{"formula": "Ca2 Rh2 Si1", "sg": "C2/c, #15", "xc": "r2SCAN", "4d orbital population per Rh atom (occupied states)": 8.7, "occupied Rh 4d band center relative to the Fermi level [eV]": -2.40, "3p orbital population per Si atom (occupied states)": 2.9, "occupied Si 3p band center relative to the Fermi level [eV]": -3.56}
{"formula": "Er1 Pd1 Sn1", "sg": "P6̄2m, #189", "xc": "r2SCAN", "5p orbital population per Sn atom (occupied states)": 2.9, "occupied Sn 5p band center relative to the Fermi level [eV]": -2.91}
{"formula": "Y2ScCu3Ga4", "sg": "P-4m2", "xc": "r2SCAN", "4s orbital population per Ga atom (occupied states)": 1.2, "occupied Ga 4s band center relative to the Fermi level [eV]": -6.47, "4p orbital population per Ga atom (occupied states)": 2.6, "occupied Ga 4p band center relative to the Fermi level [eV]": -2.49}
{"formula": "Ba5 S4 Se1", "sg": "Immm, #71", "xc": "r2SCAN+rVV10", "5p orbital population per Ba atom (occupied states)": 6.0, "occupied Ba 5p band center relative to the valence band maximum [eV]": -11.65, "4p orbital population per Se atom (occupied states)": 5.5, "occupied Se 4p band center relative to the valence band maximum [eV]": -0.70, "3p orbital population per S atom (occupied states)": 5.5, "occupied S 3p band center relative to the valence band maximum [eV]": -0.83}
{"formula": "Cl6 Hg1 K1 Sc1", "sg": "P3̄1c, #163", "xc": "r2SCAN+rVV10", "3p orbital population per K atom (occupied states)": 6.0, "occupied K 3p band center relative to the valence band maximum [eV]": -11.24, "5d orbital population per Hg atom (occupied states)": 10, "occupied Hg 5d band center relative to the valence band maximum [eV]": -4.93, "3d orbital population per Sc atom (occupied states)": 1.5, "3p orbital population per Cl atom (occupied states)": 5.6}
{"formula": "Cl1 Ge1 I3", "sg": "Pmn2₁, #31", "xc": "r2SCAN+rVV10", "4s orbital population per Ge atom (occupied states)": 1.3, "occupied Ge 4s band center relative to the valence band maximum [eV]": -9.53, "4p orbital population per Ge atom (occupied states)": 2.2, "5p orbital population per I atom (occupied states)": 5.1, "occupied I 5p band center relative to the valence band maximum [eV]": -1.48, "3p orbital population per Cl atom (occupied states)": 5.3}
{"formula": "Mo4 Nb5 Ti2", "sg": "C2/m, #12", "xc": "r2SCAN", "3d orbital population per Ti atom (occupied states)": 2.8, "occupied Ti 3d band center relative to the Fermi level [eV]": -1.35, "4d orbital population per Nb atom (occupied states)": 4.2, "occupied Nb 4d band center relative to the Fermi level [eV]": -1.92, "4d orbital population per Mo atom (occupied states)": 5.3, "occupied Mo 4d band center relative to the Fermi level [eV]": -1.85}
{"formula": "Al3 C3 Gd1", "sg": "P6₃/mmc, #194", "xc": "r2SCAN", "5d orbital population per Gd atom (occupied states)": 2.0, "4f orbital population per Gd atom (occupied states)": 7.1, "occupied Gd 4f band center relative to the Fermi level [eV]": -4.22, "3p orbital population per Al atom (occupied states)": 1.5, "2p orbital population per C atom (occupied states)": 3.7, "occupied C 2p band center relative to the Fermi level [eV]": -2.87}
{"formula": "Cu1 Fe1 O1", "sg": "P4/nmm, #129", "xc": "r2SCAN", "3d orbital population per Cu atom (occupied states)": 9.7, "occupied Cu 3d band center relative to the Fermi level [eV]": -3.04, "3d orbital population per Fe atom (occupied states)": 6.2, "occupied Fe 3d band center relative to the Fermi level [eV]": -3.98, "2p orbital population per O atom (occupied states)": 5.2, "occupied O 2p band center relative to the Fermi level [eV]": -5.63}
{"formula": "Ba8 Bi3 I4 P1", "sg": "R3̄m, #166", "xc": "r2SCAN+rVV10", "3p orbital population per P atom (occupied states)": 5.0, "occupied P 3p band center relative to the valence band maximum [eV]": -0.79, "5p orbital population per I atom (occupied states)": 5.7, "occupied I 5p band center relative to the valence band maximum [eV]": -3.93}
{"formula": "RhTeAt", "sg": "C2/m", "xc": "r2SCAN+rVV10", "4d orbital population per Rh atom (occupied states)": 8.3, "occupied Rh 4d band center relative to the valence band maximum [eV]": -2.59, "5s orbital population per Te atom (occupied states)": 1.8, "occupied Te 5s band center relative to the valence band maximum [eV]": -11.68, "5p orbital population per Te atom (occupied states)": 4.0, "occupied Te 5p band center relative to the valence band maximum [eV]": -3.42}
{"formula": "Ni1 Rh1 Sn4 Sr2", "sg": "Amm2, #38", "xc": "r2SCAN", "3d orbital population per Ni atom (occupied states)": 9.0, "occupied Ni 3d band center relative to the Fermi level [eV]": -1.76, "4d orbital population per Rh atom (occupied states)": 8.6, "occupied Rh 4d band center relative to the Fermi level [eV]": -2.38, "5s orbital population per Sn atom (occupied states)": 1.5, "occupied Sn 5s band center relative to the Fermi level [eV]": -7.44}
{"formula": "Bi2WO6", "sg": "Cmc21", "xc": "r2SCAN", "2p orbital population per O atom (occupied states)": 4.9, "occupied O 2p band center relative to the valence band maximum [eV]": -2.47}
{"formula": "Ge1 Ni2 Zn3", "sg": "Fd3̄m, #227", "xc": "r2SCAN", "3d orbital population per Ni atom (occupied states)": 9.0, "occupied Ni 3d band center relative to the Fermi level [eV]": -2.28, "3d orbital population per Zn atom (occupied states)": 10, "occupied Zn 3d band center relative to the Fermi level [eV]": -7.66, "4s orbital population per Ge atom (occupied states)": 1.6, "occupied Ge 4s band center relative to the Fermi level [eV]": -9.83}
{"formula": "Hf5Co4Zn", "sg": "P4/mmm", "xc": "r2SCAN", "5d orbital population per Hf atom (occupied states)": 3.2, "occupied Hf 5d band center relative to the Fermi level [eV]": -2.45, "3d orbital population per Co atom (occupied states)": 7.7, "occupied Co 3d band center relative to the Fermi level [eV]": -2.51, "3d orbital population per Zn atom (occupied states)": 9.9, "occupied Zn 3d band center relative to the Fermi level [eV]": -7.33}
{"formula": "O6 P2 Sn1", "sg": "P2₁/c, #14", "xc": "r2SCAN+rVV10", "5s orbital population per Sn atom (occupied states)": 1.7, "occupied Sn 5s band center relative to the valence band maximum [eV]": -2.79, "5p orbital population per Sn atom (occupied states)": 1.0, "occupied Sn 5p band center relative to the valence band maximum [eV]": -3.62, "3p orbital population per P atom (occupied states)": 1.1, "occupied P 3p band center relative to the valence band maximum [eV]": -6.73}
{"formula": "C₁₀H₈F₅O₄Re", "sg": "P1̄, #2", "xc": "r2SCAN+rVV10", "5d orbital population per Re atom (occupied states)": 4.0, "occupied Re 5d band center relative to the valence band maximum [eV]": -5.26, "1s orbital population per H atom (occupied states)": 0.7, "occupied H 1s band center relative to the valence band maximum [eV]": -4.66, "2p orbital population per C atom (occupied states)": 2.6, "occupied C 2p band center relative to the valence band maximum [eV]": -4.88}
{"formula": "szmikite (MnSO₄·H₂O)", "xc": "r2SCAN+U", "2p orbital population per O atom (occupied states)": 5.0, "occupied O 2p band center relative to the valence band maximum [eV]": -4.49}
{"formula": "Ac2 Br3 N1", "sg": "Ibam, #72", "xc": "r2SCAN+rVV10", "4p orbital population per Br atom (occupied states)": 5.3, "occupied Br 4p band center relative to the valence band maximum [eV]": -2.58}
{"formula": "Ti4Nb2Al3C3", "sg": "C2/c", "xc": "r2SCAN", "2p orbital population per C atom (occupied states)": 3.3, "occupied C 2p band center relative to the Fermi level [eV]": -3.83}
{"formula": "C3 N1 Zr4", "sg": "Pm3̄m, #221", "xc": "r2SCAN", "4d orbital population per Zr atom (occupied states)": 2.6, "occupied Zr 4d band center relative to the Fermi level [eV]": -3.74, "2p orbital population per C atom (occupied states)": 3.3, "occupied C 2p band center relative to the Fermi level [eV]": -3.10, "2p orbital population per N atom (occupied states)": 4.2, "occupied N 2p band center relative to the Fermi level [eV]": -4.52}
{"formula": "As1 Ba3 N1", "sg": "P6₃/mmc, #194", "xc": "r2SCAN+rVV10", "5p orbital population per Ba atom (occupied states)": 5.9, "occupied Ba 5p band center relative to the valence band maximum [eV]": -13.18, "4s orbital population per As atom (occupied states)": 1.8, "occupied As 4s band center relative to the valence band maximum [eV]": -9.03, "4p orbital population per As atom (occupied states)": 4.8, "occupied As 4p band center relative to the valence band maximum [eV]": -1.04}
{"formula": "Cu1 La2 Zn7", "sg": "P4̄m2, #115", "xc": "r2SCAN", "5d orbital population per La atom (occupied states)": 2.9, "occupied La 5d band center relative to the Fermi level [eV]": -1.92, "4f orbital population per La atom (occupied states)": 0.2, "occupied La 4f band center relative to the Fermi level [eV]": -1.45, "3d orbital population per Cu atom (occupied states)": 9.8, "occupied Cu 3d band center relative to the Fermi level [eV]": -3.03}
{"formula": "P1 Se1 Y1", "sg": "Pnma, #62", "xc": "r2SCAN", "4d orbital population per Y atom (occupied states)": 2.0, "3p orbital population per P atom (occupied states)": 3.5, "occupied P 3p band center relative to the valence band maximum [eV]": -3.45, "4p orbital population per Se atom (occupied states)": 4.6, "occupied Se 4p band center relative to the valence band maximum [eV]": -2.91}
{"formula": "La2VN3", "sg": "Immm", "xc": "r2SCAN", "5d orbital population per La atom (occupied states)": 1.5, "occupied La 5d band center relative to the Fermi level [eV]": -2.76, "4f orbital population per La atom (occupied states)": 0.2, "occupied La 4f band center relative to the Fermi level [eV]": -2.09, "3d orbital population per V atom (occupied states)": 3.2, "occupied V 3d band center relative to the Fermi level [eV]": -2.66}
{"formula": "Cs₂B₄O₅(OH)₄·H₂O", "sg": "P1̄, #2", "xc": "r2SCAN", "2p orbital population per O atom (occupied states)": 5.0, "occupied O 2p band center relative to the valence band maximum [eV]": -2.87}
{"formula": "Ca1 Y1", "sg": "R3̄m, #166", "xc": "r2SCAN", "4d orbital population per Y atom (occupied states)": 2.1, "occupied Y 4d band center relative to the Fermi level [eV]": -0.89}
{"formula": "Ca2 Ge2 K2 O7", "sg": "P3̄1m, #162", "xc": "r2SCAN", "3p orbital population per K atom (occupied states)": 6.0, "occupied K 3p band center relative to the valence band maximum [eV]": -12.08, "4s orbital population per Ge atom (occupied states)": 0.5, "occupied Ge 4s band center relative to the valence band maximum [eV]": -6.21, "4p orbital population per Ge atom (occupied states)": 1.0, "occupied Ge 4p band center relative to the valence band maximum [eV]": -3.15}
{"formula": "Pd8TeSe2", "sg": "C2/m", "xc": "r2SCAN", "4d orbital population per Pd atom (occupied states)": 9.3, "occupied Pd 4d band center relative to the Fermi level [eV]": -2.75, "5s orbital population per Te atom (occupied states)": 1.7, "occupied Te 5s band center relative to the Fermi level [eV]": -12.71, "5p orbital population per Te atom (occupied states)": 3.9, "occupied Te 5p band center relative to the Fermi level [eV]": -5.36}
{"formula": "perovskite BiRhO₃", "xc": "r2SCAN", "6s orbital population per Bi atom (occupied states)": 1.8, "occupied Bi 6s band center relative to the valence band maximum [eV]": -9.16, "6p orbital population per Bi atom (occupied states)": 1.3, "occupied Bi 6p band center relative to the valence band maximum [eV]": -5.16, "4d orbital population per Rh atom (occupied states)": 7.4, "occupied Rh 4d band center relative to the valence band maximum [eV]": -2.72}
{"formula": "Al1 La2 Li3 Sn4", "sg": "P4̄m2, #115", "xc": "r2SCAN", "5s orbital population per Sn atom (occupied states)": 1.4, "occupied Sn 5s band center relative to the Fermi level [eV]": -7.48, "5p orbital population per Sn atom (occupied states)": 3.1, "occupied Sn 5p band center relative to the Fermi level [eV]": -2.29}
{"formula": "N8 Sc4 Ta1 Zr3", "sg": "R3̄m, #166", "xc": "r2SCAN", "2p orbital population per N atom (occupied states)": 4.2, "occupied N 2p band center relative to the Fermi level [eV]": -4.94}